zinc blende GaP (F-43m), O_P, charge state +1 by GGA-PBEsol (remark: rough, as an atom is too loosely held to be harmonic) => O–Ga bond-stretching force constant (3 nearest Ga neighbours) 3.6 eV/Å², O–Ga stretching force constant for the 4th nearest Ga atom -1.2 eV/Å²